## CuAlSi₂N₄ in Pc
r2SCAN meta-GGA results
magnetization M: 0.00 μB per atom

## Ru-Zn-Al compound Ru₅ZnAl₇ in Cmmm
r2SCAN meta-GGA results
magnetization M: 0.00 μB per atom

## Pd-Ga-Sn compound Pd₂GaSn₃ in R3̄m
r2SCAN meta-GGA results
magnetization M: 0.00 μB per atom

## ordered BeTe₀.₅Se₀.₅ in Pna2₁
HSE06 hybrid DFT results
magnetization M: 0.00 μB per atom

## BaIrGa3 in Imma
r2SCAN meta-GGA results
magnetization M: 0.00 μB per atom

## AgCuZnSiTe4 in I-4
HSE06 hybrid DFT results
magnetization M: 0.00 μB per atom

## Dy₇InI₈Cl₁₆ in P2
optB86b-vdW results
remark: 4f moments left out
magnetization M: 0.00 μB per atom

## Ni3MnO4 in Pm-3m
r2SCAN+U results
magnetization M: 0.00 μB per atom

## Ti-W-Tc compound TiWTc₂ in Fm3̄m
r2SCAN meta-GGA results
magnetization M: 0.00 μB per atom

## Bi₃Se₄ (bismuth selenide) in R3̄m
rev-vdW-DF2 results
magnetization M: 0.00 μB per atom

## BaTiN₂ (barium titanium nitride) in Pbca
r2SCAN+rVV10 results
magnetization M: 0.00 μB per atom

## InPaO₄ (indium protactinium oxide) in I4₁/a
r2SCAN meta-GGA results
magnetization M: 0.00 μB per atom

## Hf2ZrSi2Se in Pmmn
r2SCAN meta-GGA results
magnetization M: 0.00 μB per atom

## Nb₂Ge (niobium germanide) in Pnma
r2SCAN meta-GGA results
magnetization M: 0.00 μB per atom

## La-Rh compound La₂Rh in Pnnm
r2SCAN meta-GGA results
magnetization M: 0.00 μB per atom

## BaMgCdTe₃ (barium magnesium cadmium telluride) in Cmcm
r2SCAN meta-GGA results
magnetization M: 0.00 μB per atom

## Fe-Pt-Al compound Fe₁₀Pt₁₇Al₃ in P1̄
r2SCAN meta-GGA results
magnetization M: 1.21 μB per atom

## VCu₇P₄ (vanadium copper phosphide) in P4̄3m
r2SCAN meta-GGA results
magnetization M: 0.00 μB per atom

## K3BiO3 in I-43m
HSE06 hybrid DFT results
magnetization M: 0.00 μB per atom

## Sn₂Ge₂Te₂SeS in Pmc2₁
optB86b-vdW results
magnetization M: 0.00 μB per atom

## YFeB₄ (yttrium iron boride) in Pbam
r2SCAN meta-GGA results
remark: the magnetic order is undecided
magnetization M: 0.00 μB per atom

## PdSnS in Pca21
r2SCAN+rVV10 results
magnetization M: 0.00 μB per atom

## Ba₃SrZr₄O₁₁Te in P4/nmm
r2SCAN meta-GGA results
magnetization M: 0.00 μB per atom

## Pd-Cu-Be compound PdCu₂Be₃ in P3̄m1
r2SCAN meta-GGA results
magnetization M: 0.00 μB per atom